Calculated properties

Task: estimate the PBE result for the (001) surface of CoNi2Si6 (Immm) (5.7 Å film) (remark: doubtful: it includes the strain energy of another functional's geometry).
Answer: surface energy 1.46 J/m2

Q: What does PBEsol give for the (010) surface of monoclinic CuGaSSe (Cc) (thickness t = 11.5 Å)?
A: The surface energy is 0.45 J/m2.